DFT results

formula, system, functional, remark, log10 of an upper bound on the high-pressure rate constant in s⁻¹ (200 °C), log10 of an upper bound on the high-pressure rate constant in s⁻¹ (300 °C), log10 of an upper bound on the high-pressure rate constant in s⁻¹ (400 °C)
gas-phase reaction [InHCl2]2 → 2 InHCl2, -, a collision-limit estimate on ωB97M-V//PBE0-D3(BJ), not checked against measurements, 4.3, 6.8, 8.5
gas-phase reaction GeCl(NMe2)3 → GeCl(NMe2)2 + NMe2, -, a collision-limit estimate on ωB97M-V//PBE0-D3(BJ), not checked against measurements, -12.7, -6.9, -2.9
the gas-phase reaction [BeCl2]2 → 2 BeCl2, -, a collision-limit estimate on r²SCAN-D4//PBE0-D3(BJ), not checked against measurements, 5.2, 7.2, 8.6
gas-phase reaction ZnH → Zn + H, -, a collision-limit estimate on PBE0-D3(BJ), not checked against measurements, 4.1, 5.9, 7.2
the gas-phase reaction BCl2(Me-amd) → BCl(Me-amd) + Cl, "Me-amd: N,N'-dimethylacetamidinato", a collision-limit estimate on ωB97M(2)//PBE0-D3(BJ), not checked against measurements, -31.0, -22.6, -16.6
gas-phase reaction [Ta(OMe)5]2 → 2 Ta(OMe)5, -, a collision-limit estimate on ωB97M(2)//PBE0-D3(BJ), not checked against measurements, 3.3, 6.4, 8.6
the gas-phase reaction Mo(EtCp)2H2 → Mo(EtCp)2H + H, -, a collision-limit estimate on ωB97M-V//PBE0-D3(BJ), not checked against measurements, -13.3, -8.0, -4.3
the gas-phase reaction Ti(OH) → Ti + OH, -, a collision-limit estimate on r²SCAN-D4//PBE0-D3(BJ), not checked against measurements; a ground state's spin is unsure, -38.5, -29.0, -22.4